First-principles data

Within DFT-PBEsol, Cl_{S} in ordered PbS0.5Se0.5 (space group P4mm, no. 99) (1 in 8) (remark: doubtful) is found to have a substitution energy of -0.7 eV. LaZnAl (space group C2/m, no. 12) was studied in TM, where its average DOS within approximately ±0.4 eV of the Fermi level equals 0.581 states/eV per atom. Within DFT (LDA), Mn4SnO8 (space group C2/m, no. 12) (remark: not the ground state) is found to have a maximum local spin moment of 3.926 μB. Within MGGAC, CsKTe3 (space group Cmc2_1, no. 36) (remark: doubtful) is found to have an orientationally averaged effective hole mass (harmonic average) of 1.583 m_e. Within BEEF-vdW, the (001) surface of Ir2NiO6 (space group P4_2/mnm, no. 136) (13.9 Å film) is found to have a magnetic moment of 0.3 μB/atom. Within HISS, the (100) surface of Hf4Fe (space group I4/m, no. 87) (7.7 Å film) (remark: doubtful: it includes the strain energy of another functional's geometry) is found to have a surface energy σ of 2.3 J m⁻². Within PET-OMat-S (machine-learned potential), Au3AgSn3 (space group R-3) is found to have a bulk modulus B of 52 GPa. Within SevenNet-0 (machine-learned potential), the (010) surface of La6PtZn5 (space group Cmmm, no. 65) (7.8 Å film) is found to have a surface energy σ of 0.6 J m⁻². Within DFT-PBEsol, V3CrPt12 (space group Im-3m, no. 229) is found to have a crystallographic density D_x of 18.29 g/cm^3, an average distance from each atom to its closest neighbor of 2.721 Å, a length of lattice vector a of 7.732 Å, an average distance between V and its 12 nearest neighbours of 2.729 Å and an average distance between Cr and its 12 nearest neighbours of 2.749 Å. MnRh3Ga2 (space group P-3m1, no. 164) was studied in DFT-HSE06 (remark: doubtful: it includes the strain energy of another functional's geometry), where its formation energy equals -0.9 eV per atom. CsAcSSe (space group R3m) was studied in DFT-HSE06, where its length of lattice vector a equals 4.516 Å, its unit-cell parameter c equals 25.15 Å, its crystallographic density D_x equals 5.280 g/cm^3, its average distance from each atom to its closest neighbor equals 3.191 Å and its min. internuclear distance equals 3.013 Å. Within PBEsol+D3, Hg2SeS (space group P21/m) is found to have a conduction-band effective mass of 0.35 m_e.